Calculated properties

r2SCAN on r2SCAN+rVV10 geometries gives an F atom (bonded to Si of the surface; one of 2 alike) of reacted F2 (split into 2 × F (on Si)) on Si0.5Ge0.5(100), with OH on each dimer's Si and H on its Ge, on alternate sides of the row (coverage 0.82 per nm²) (remark: one random arrangement of the alloy; other products may be lower) a Bader charge of F (ground state) of -0.85 e, a Bader charge of F (with the core hole, counting its charge) of -0.03 e, an adsorbate's gain of Bader electrons with the core hole (which overstates the charge transfer) of 0.16 and a range of the initial-state F 1s shifts over the like atoms (highest less lowest) of 0.23 eV. RPBE//rev-vdW-DF2 predicts that the reaction Ru(Me-amd)2(CO)2* → Ru(Me-amd)(CO)2* + Me-amd* on Ru(0001) precovered with 5.0 O per nm² (1.59 nm² cell, Me-amd: N,N'-dimethylacetamidinate) (remark: the clean surface was searched harder than the layer) has an energy of the transition state less that on the clean surface, both relative to the gas of 1.59 eV. ωB97M-V//ωB97X-D3(BJ) predicts that the gas-phase abstraction Co(EtCp)2 + CH3 → Co(cyclo[C(CH2CH2)CHCHCHCH])(EtCp) + CH4 has a Eckart tunneling factor at the highest transition state (100 °C) of 14, a Eckart tunneling factor at the highest transition state (200 °C) of 4.4, a Eckart tunneling factor at the highest transition state (300 °C) of 2.7 and a Eckart tunneling factor at the highest transition state (400 °C) of 2. r2SCAN+rVV10 with HSE06 band edges predicts that chromium substituting for cadmium (Cr$_{\mathrm{Cd}}$) in ordered Mg$_{0.75}$Cd$_{0.25}$Te (space group No. 215) (an ordered alloy, in the growth that favours it most, with chemical potentials relative to the elements of 0 eV for Cr and -0.23 eV for Cd) (remark: not checked against measurements) has a formation energy with Fermi level at valence band top (charge +2) of 0.37 eV, a formation energy with Fermi level at valence band top (charge +1) of 0.33 eV, a formation energy with Fermi level at valence band top (charge 0) of 0.99 eV, a formation energy with Fermi level at valence band top (charge -1) of 2.84 eV and a formation energy with Fermi level in mid gap of 0.99 eV. RPBE//r2SCAN+rVV10 gives the reaction HF(g) → F(surface) + 1/2 H2(g) on 4H-SiC(11$\bar{2}$0), clean before adsorbing 3.7 F nm⁻² (1.07 nm² cell) (remark: r2SCAN+rVV10 missed its lab check on metals) a mean reaction energy (from zero up to this coverage) of -1.41 eV. LAK on r2SCAN geometries predicts that a Ga atom (bonded to 5 O; 3.64 Å from the defect) at interstitial H (charge -1; as H on metal; nearest metals Zn at 1.8 Å, Zn at 1.8 Å, Zn at 2.6 Å, Zn at 2.8 Å and Zn at 2.8 Å) in a-Ga-Zn-O (cation ratio Ga:Zn = 1:5) (remark: such values missed their lab check; a learned potential made the glass; usually not the lowest form at this charge) has a quadrupole coupling C_Q of ⁷¹Ga of 10.1 MHz. binary-encounter-Bethe (BEB) theory on Hartree-Fock orbitals with an ωB97M-V threshold gives gaseous Si(SiH3)Cl3 (name: trichloro(silyl)silane) (remark: this method missed its lab check) a peak total electron-impact ionization cross section of 15.6 Å². r2SCAN gives diffusion of the pair of substitutional Mg and a vacancy on Si sites along the coincidence interface of tetragonal MoSi2(110) with Ti-terminated TiN(111) (matched at 4:9 surface cells, rotated by 0.1°, TiN strained by 0.9% and 0.6%) (remark: this method missed its lab check; an idealized interface) a migration barrier (along [-111]) of 2.09 eV, a migration barrier (in the plane, perpendicular to [-111]) of 2.09 eV and a migration barrier in the easiest direction minus the bulk's of 1.23 eV.